{"compound": "a free-standing (100) film of 6 cation layers cut from polar orthorhombic (Pca21) ZrO2", "system": "polar axis c, with 1 × (O replaced by NH) on each face per 26 Å² cell", "method": "PBEsol on r2SCAN+rVV10 geometries", "remark": "not checked against measurements; the bare film is only metastable", "reaction energy ΔE per replacement of O with NH on the pristine film, consuming NH3 and releasing H2O (negative if favourable) [eV]": 1.048}
{"compound": "free-standing HfO2 slab (parent phase: tetragonal P42/nmc, orientation: (112), cation layers: 8)", "system": "orientation given for a 3.6 × 3.6 × 5.2 Å bulk cell, top and bottom each with 1 × (O exchanged for 2 Cl) per 36 Å²", "method": "one-shot HSE06 on r2SCAN+rVV10 orbitals and geometries", "remark": "not checked against measurements; the bare film is only metastable; it may have no barrier to the lower form; only metastable", "reaction energy ΔEr of the pristine film with HCl, releasing H2O, per O replaced by 2 Cl (negative if favourable) [eV]": -2.830, "Δ(E_vac − E_VBM) relative to the bare film (bulk VBM, mean of the two faces) [eV]": 3.30}
{"compound": "freestanding (101)-oriented Hf0.5Zr0.5O2 thin film 8 cation layers thick, cut from the ferroelectric orthorhombic Pca2_1 phase", "system": "P along c, Hf and Zr ordered on alternate planes, F⁻ adsorption on the positive side and F-for-O substitution on the negative side, 1 of each per 37 Å²", "method": "HSE06 on r2SCAN+rVV10 geometries", "remark": "not checked against measurements; the bare film is only metastable", "reaction energy ΔEr of the bare film with HF, releasing H2O, per pair of charges placed on the faces (negative if exothermic) [eV]": -3.822, "Δ(E_vac − E_VBM) relative to the bare film (bulk VBM, mean of the two faces) [eV]": 0.64}